Computed values

1. Zr₂Ag (I4/mmm): PET-MAD-S 1.6 (machine-learned potential) (remark: without LO-TO splitting) highest optical phonon frequency at Γ 204 1/cm